DFT results

At the LAK level, ordered CaPb2TeSe1.5S0.5 in Pmmm shows a formation energy of -1.08 eV/atom.

At the HSEsol level, the ScRh4Ga3 (10-10) surface in R-3m (6.2 Å thick) shows a density of states within about 0.2 eV of the Fermi level of 0.377 states/eV per atom.

At the r2SCAN level, the Ag2Cu3 (100) surface in P4/mmm (9.8 Å thick) shows a mean distance to the nearest neighbour of 2.527 Å, a distance between the film's outermost nuclei of 8.540 Å and a shortest distance between two atoms of 2.436 Å.

At the r2SCAN level, the LaYAgAl (110) surface in F-43m (7.8 Å thick) shows a mean distance to the nearest neighbour of 3.099 Å and a shortest distance between two atoms of 3.001 Å.

According to r²SCAN+D3(BJ), Te substituting for S (site 6 of 7) in Nb2W2S7Se in P1 (1 in 28) has a lattice constant a of 3.281 Å, a lattice constant b of 5.691 Å, a lattice constant c of 12.83 Å, a mean distance from the doped site to its 3 nearest neighbours of 2.744 Å and a change in volume per atom of 1.584 %.

At the vdW-DF-cx level, the (11-20) surface of SrLaIr2Ga2 in P-3m1 (8.6 Å film) (remark: doubtful: it includes the strain energy of another functional's geometry) shows a surface energy of 1.30 J/m2.

According to r²SCAN+SOC, Au4Ga3Sn3 in P3m1 (remark: doubtful) has a density of states within about 0.4 eV of the Fermi level of 0.338 states/eV per atom.

According to TM, UNi2P2 in I4/mmm has a density of states within about 0.4 eV of the Fermi level of 1.079 states/eV per atom, a spin polarisation near the Fermi level of 37.26 % and a largest spin moment on one atom of 1.770 μB.